r²SCAN+rVV10 predicts that a short-circuited Cu(001)/PbTiO3(001)/Cu(001) capacitor with a tetragonal P4mm film (17 cation planes thick, TiO2-terminated, fcc Cu electrodes strained to the film, abrupt single-domain model) (remark: not checked against measurements) has a mean out-of-plane polar cation-anion offset in the bulk of 0.41 Å.